First-principles data

| formula | space group | system | functional | remark | result |
|---|---|---|---|---|---|
| SnTiMoS5Se | Cm | - | SCAN | - | calculated energy band gap 0.00 eV |
| ordered MoSi<sub>0.5</sub>Ge<sub>1.5</sub> | Amm2 | - | r²SCAN | - | a 4.653 Å; unit cell dimension b 4.655 Å; c-axis length 8.098 Å; density ρ 8.292 g cm⁻³; mean nearest-neighbour distance 2.636 Å |
| In<sub>5</sub>NP<sub>2</sub>As<sub>2</sub> | R3m | -2.4% biaxial strain in the (0001) plane, other dimensions held | PBEsol | - | E(ε) − E(0) 14.07 meV/atom; mean in-plane stress σ<sub>∥</sub> (positive = tensile) -4.062 GPa |
| Rh<sub>5</sub>Pb<sub>3</sub> | Cmmm | - | r²SCAN+SOC | - | calculated energy band gap 0.00 eV |
| Cd3Zn2SeSTe3 | Cm | - | TM | doubtful: it includes the strain energy of another functional's geometry | formation energy -0.41 eV atom⁻¹ |
| Ti<sub>3</sub>MnFe<sub>2</sub> | P4/mmm | at 4 GPa | WC | - | density of states within about 0.2 eV of the Fermi energy 0.574 states/eV per atom; degree of spin polarisation around E<sub>F</sub> -35.36 %; largest local spin magnetic moment μ<sub>spin</sub> 0.529 Bohr magnetons |
| PtPbF6 | R-3 | - | r²SCAN | - | formation energy -1.97 eV atom⁻¹ |
| AgYS<sub>2</sub> | I4<sub>1</sub>/amd | - | r²SCAN | - | calculated energy band gap 1.13 eV |
| B27 TiSi | - | +0.5% biaxial strain in the (001) plane | r²SCAN | - | e-ph coupling constant 0.124; electron mean free path at 300 K 15.19 nm |
| Mn<sub>2</sub>PtB<sub>2</sub> | Cmmm | - | LDA | doubtful: it includes the strain energy of another functional's geometry | formation energy -0.21 eV atom⁻¹ |
| WMo<sub>2</sub>Co<sub>2</sub> | I4mm | - | AM05 | - | density of states within about 0.4 eV of the Fermi energy 1.078 states/eV per atom; degree of spin polarisation around E<sub>F</sub> -40.54 %; largest local spin magnetic moment μ<sub>spin</sub> 0.958 Bohr magnetons |
| GeIBr<sub>2</sub> | C2/m | at 4 GPa | HSE06+D3 | - | wavenumber of the lowest-lying optical phonon at the Brillouin zone centre (negative if imaginary) 29.50 cm-1 |
| alpha-oxygen (O) | - | at 6 GPa | BLYP+D3 | - | largest local spin magnetic moment μ<sub>spin</sub> 1.000 Bohr magnetons |
| Cs<sub>2</sub>CuPbF<sub>6</sub> | Fm-3m | - | AM05+U+SOC | - | density of states within about 0.2 eV of the Fermi energy 0.338 states/eV per atom; largest local spin magnetic moment μ<sub>spin</sub> 0.665 Bohr magnetons; highest atom-resolved orbital moment m<sub>L</sub> in absolute value 0.104 Bohr magnetons |
| Y<sub>3</sub>CoAl<sub>3</sub>Sn<sub>2</sub> | P-62m | - | HSE06 | without LO-TO splitting | ω<sub>max</sub>(Γ) 335 cm-1 |
| BeAgVO<sub>4</sub> | I-4 | - | LDA | without LO-TO splitting | ω<sub>max</sub>(Γ) 890 cm-1 |